Simulation summary

At the r²SCAN level, Pb substituting for Mo (Pb_Mo) (next to 2 V and 6 W) in orthorhombic Mo6W5V in Immm (1 of 12 replaced) shows a lattice constant a of 4.467 Å, a lattice constant b of 6.329 Å, a lattice constant c of 13.44 Å, a mean distance from the doped site to its 8 nearest neighbours of 2.836 Å and a change in volume per atom of 1.782 %.
According to r2SCAN+D3(BJ), Sb substituting for S in PdPS in Pbcn (1 in 16) has a lattice constant a of 13.28 Å, a lattice constant b of 5.711 Å, a lattice constant c of 5.733 Å, a mean distance from the doped site to its 3 nearest neighbours of 2.513 Å and a change in volume per atom of 0.722 %.
According to r²SCAN, orthorhombic Ni2IrHf5 in Fmmm has a lattice constant a of 9.161 Å, a lattice constant b of 9.161 Å and a lattice constant c of 13.80 Å.
According to r²SCAN, Re substituting for Ta (ReTa) in trirutile zinc tantalate (1 of 8 replaced) has a lattice constant a of 4.724 Å, a lattice constant c of 9.200 Å, a mean distance from the doped site to its 6 nearest neighbours of 1.967 Å and a change in volume per atom of -0.528 %.
According to HSE, tetragonal K3OBr in P4/mbm has a lattice constant a of 7.363 Å, a lattice constant c of 5.244 Å, a density of 2.490 g/cm³, a mean distance to the nearest neighbour of 2.797 Å and a shortest distance between two atoms of 2.616 Å.
At the r²SCAN level, monoclinic LaSbP2 in Cm shows a lattice constant a of 11.37 Å, a lattice constant b of 4.004 Å, a lattice constant c of 4.355 Å and a β of the conventional cell of 91.53 °.
According to r²SCAN, Zr substituting for Al (ZrAl) (6-fold site) in trigonal Al3Pt2 in P-3m1 (1 of 18 replaced) has a lattice constant a of 4.259 Å, a lattice constant c of 5.196 Å, a mean distance from the doped site to its 6 nearest neighbours of 2.677 Å and a change in volume per atom of 2.423 %.
At the HSE level, Se substituting for S (SeS) (next to 4 Mg) in rhombohedral ZnHgMg2S4 in R3m (6.25% Se-doped) shows a lattice constant a of 4.016 Å, a lattice constant c of 39.52 Å, a mean distance from the doped site to its 4 nearest neighbours of 2.539 Å and a change in volume per atom of 0.949 %.
According to r²SCAN, Mo substituting for Ag in AgBC4N4 in P-43m (1 in 4) has a lattice constant a of 5.668 Å, a mean distance from the doped site to its 4 nearest neighbours of 1.979 Å and a change in volume per atom of -3.905 %.
According to r²SCAN, As substituting for P (AsP) (site 3 of 3) in rhombohedral Al4NP3 in R3m (1 of 12 replaced) has a lattice constant a of 3.697 Å, a lattice constant c of 36.46 Å, a mean distance from the doped site to its 4 nearest neighbours of 2.381 Å and a change in volume per atom of 0.728 %.
According to r²SCAN, tetragonal In3Ti in I4/mmm has a lattice constant a of 4.185 Å, a lattice constant c of 9.596 Å, a density of 7.751 g/cm³, a mean distance to the nearest neighbour of 2.959 Å and a shortest distance between two atoms of 2.959 Å.
At the r²SCAN level, Ni substituting for Pt (NiPt) (4-fold site) in orthorhombic CuPt3Y2Ge4 in C222 (1 of 9 replaced) shows a lattice constant a of 5.922 Å, a lattice constant b of 5.911 Å, a lattice constant c of 10.23 Å, a mean distance from the doped site to its 4 nearest neighbours of 2.370 Å and a change in volume per atom of -1.168 %.
According to r²SCAN, Ca2HfZrSb4 in P2/m has a lattice constant a of 7.304 Å, a lattice constant b of 4.218 Å and a lattice constant c of 7.704 Å.
At the r²SCAN level, rhombohedral NbHf2TiC4 in R3m shows a lattice constant a of 3.205 Å, a lattice constant c of 31.27 Å, a density of 9.776 g/cm³, a mean distance to the nearest neighbour of 2.249 Å and a shortest distance between two atoms of 2.220 Å.
According to r2SCAN+D3(BJ), As substituting for Te (AsTe) (site 1 of 2) in triclinic Sn2S3Te in P1 (1 of 4 replaced) has a lattice constant a of 3.679 Å, a lattice constant b of 6.538 Å, a lattice constant c of 13.11 Å, a mean distance from the doped site to its 3 nearest neighbours of 2.683 Å and a change in volume per atom of -1.591 %.
According to GGA-PBEsol, Al substituting for Hf (AlHf) (8-fold site) in hexagonal Hf5Si3 in P6_3/mcm (1 of 20 replaced) has a lattice constant a of 7.794 Å, a lattice constant c of 5.424 Å, a mean distance from the doped site to its 8 nearest neighbours of 2.738 Å and a change in volume per atom of -0.887 %.
At the r²SCAN level, Ti3Pt2Ga in P4/mmm shows a lattice constant a of 2.808 Å and a lattice constant c of 11.66 Å.
At the r²SCAN level, Y substituting for Ti (YTi) in ilmenite-type nickel(II) titanate (1 of 8 replaced) (remark: not the ground state) shows a lattice constant a of 5.084 Å, a lattice constant c of 13.63 Å, a mean distance from the doped site to its 6 nearest neighbours of 2.247 Å and a change in volume per atom of 1.662 %.
According to r²SCAN, Fe substituting for Co (Fe_Co) (next to 5 Si and 3 V) in rhombohedral Co2VSi3 in R3m (1 of 8 replaced) has a lattice constant a of 3.737 Å, a lattice constant c of 19.16 Å, a mean distance from the doped site to its 8 nearest neighbours of 2.305 Å and a change in volume per atom of 0.187 %.
At the r²SCAN level, hexagonal Zn6AgPd2 in P-62m shows a lattice constant a of 7.431 Å, a lattice constant c of 2.744 Å, a density of 9.022 g/cm³, a mean distance to the nearest neighbour of 2.631 Å and a shortest distance between two atoms of 2.568 Å.
According to r²SCAN, tetragonal BiMgCa in I4/mmm has a lattice constant a of 4.542 Å, a lattice constant c of 16.41 Å, a density of 5.364 g/cm³, a mean distance to the nearest neighbour of 3.190 Å and a shortest distance between two atoms of 3.157 Å.
According to GGA-PBEsol, a slab cut parallel to the (111) plane of vanadium (with a thickness of about 8 Å) has a lattice constant a of 4.185 Å, a mean distance to the nearest neighbour of 2.376 Å and a height between the outermost atoms of 6.243 Å.
At the r²SCAN level, Sc substituting for In (site 1 of 2) in In2GaAl5N8 in Cm (1 in 4) shows a lattice constant a of 11.82 Å, a lattice constant b of 3.201 Å, a lattice constant c of 11.22 Å, a mean distance from the doped site to its 4 nearest neighbours of 2.058 Å and a change in volume per atom of -0.514 %.
According to r²SCAN, tetragonal InBa4O in I4_1/a has a lattice constant a of 7.603 Å, a lattice constant c of 18.47 Å, a density of 4.232 g/cm³, a mean distance to the nearest neighbour of 2.716 Å and a shortest distance between two atoms of 2.537 Å.
At the r²SCAN level, trigonal VHf2Ba3O9 in P-3m1 shows a lattice constant a of 5.785 Å and a lattice constant c of 7.107 Å.
At the r2SCAN+D3(BJ) level, trigonal Sn4ZrSe10 in P-3m1 shows a lattice constant a of 3.818 Å and a lattice constant c of 31.07 Å.
At the r²SCAN level, Pb substituting for Cd (PbCd) (site 1 of 3) in orthorhombic Cd4S3Se in Pmn2_1 (1 of 16 replaced) shows a lattice constant a of 8.484 Å, a lattice constant b of 7.383 Å, a lattice constant c of 6.833 Å, a mean distance from the doped site to its 4 nearest neighbours of 2.846 Å and a change in volume per atom of 2.036 %.
At the GGA-PBEsol level, monoclinic Pd3PtSb in C2/m shows a lattice constant a of 9.022 Å, a lattice constant b of 4.059 Å and a lattice constant c of 8.737 Å.
According to r2SCAN+D3(BJ), monoclinic titanium(IV) sulfide in C2/m has a lattice constant a of 5.895 Å, a lattice constant b of 3.403 Å, a lattice constant c of 11.76 Å, a density of 3.199 g/cm³, a mean distance to the nearest neighbour of 2.415 Å and a β of the conventional cell of 99.69 °. In experiments on TiS2 (P-3m1), the density is 3.22 g/cm³ (293 K).
According to r²SCAN, Mn substituting for Cu in ZrCuSi in Pnma (1 in 8) has a lattice constant a of 6.527 Å, a lattice constant b of 3.892 Å, a lattice constant c of 7.276 Å, a mean distance from the doped site to its 4 nearest neighbours of 2.394 Å and a change in volume per atom of -0.173 %.
According to GGA-PBEsol, Zr substituting for Hf (next to 3 Al, 12 Mn and 1 Nb) in Hf2NbMn8Al in P3m1 (1 in 6) has a lattice constant a of 4.760 Å, a lattice constant c of 7.876 Å, a mean distance from the doped site to its 16 nearest neighbours of 2.833 Å and a change in volume per atom of 0.170 %.
At the r2SCAN+D3(BJ) level, S substituting for Se (next to 2 Ir and 1 Ni) in IrNiSe4 in C2/m (1 in 24) shows a lattice constant a of 11.77 Å, a lattice constant b of 3.618 Å, a lattice constant c of 6.251 Å, a mean distance from the doped site to its 3 nearest neighbours of 2.336 Å and a change in volume per atom of -0.606 %.